First-principles data

| Formula | Symmetry | System | measured | Method | Remark | Result |
|---|---|---|---|---|---|---|
| Mo9O21(PO4) | P1 | - | - | r²SCAN+U | - | magnetic moment per atom 0.00 μ_B/atom |
| SrLaCoMnO6 | Cm | - | - | r²SCAN+U | - | atomic volume 11.5 Å³ per atom |
| SrMn4Bi5 | P-6m2 | - | - | r2SCAN meta-GGA | the magnetic order is undecided | largest atomic magnetic moment 4.15 μB; magnetization 0.66 T; Fermi-level spin polarization magnitude 57 %; energy by which FM order is favored over the best competing order 4 meV per magnetic atom |
| SrCa2Br6 | Pbcn | - | - | HSE06 hybrid DFT | - | calculated minimum vertical gap between the valence and conduction bands 5.89 eV |
| cubic CsMnCl3 | - | - | CsMnCl3 (CsMnCl3-I, rhombohedral, R-3m): formation enthalpy -228.8 kcal/mol (298 K, solution calorimetry) | DFT (PBE) | - | formation energy from the elements -1.51 eV per atom |
| Rb2PtH2 | I4/mmm | - | - | r2SCAN meta-GGA | - | magnetic moment per atom 0.00 μ_B/atom |
| Ti3O5 | C2/m | compare: mixture | - | PBE against the same mixture | - | E(compound) − E(competing-phase mixture) in DFT-PBE 5 meV per atom |
| Rb2NiVCl6 | Fm-3m | transition: Curie | - | r²SCAN+U fit to orders, Monte Carlo | - | Curie temperature from energy mapping 102 K |
| rhombohedral YOF | R-3m | - | - | r2SCAN meta-GGA | - | magnetic moment per atom 0.00 μ_B/atom |
| IrSiS3 | R-3 | - | - | r²SCAN+rVV10 | - | mass density 5.70 g/cc; signed distance to the hull of all other phases (positive above) 148 meV per atom; cohesive energy (E_coh) 4.84 eV per atom |
| EuCl2 | Pnma | - | - | DFT (PBE) | - | magnetic moment per atom 2.33 μ_B/atom |
| Bi2CoFeO6 | Pmn21 | - | - | r²SCAN+U | - | atomic volume 13.3 Å³ per atom |